Computed values

Hf5ZrC3N3 (Amm2), neutral C vacancy (next to 6 Hf), 24-atom cell | GGA-PBEsol | density of states N(E) averaged over approximately EF ± 0.4 eV 0.268 states/eV per atom
Ba3Nb4O12 (Im-3m) | GGA-PBEsol (remark: doubtful: the k-mesh, or the interpolation on it, may be too coarse) | density of states N(E) averaged over approximately EF ± 0.4 eV 0.170 states/eV per atom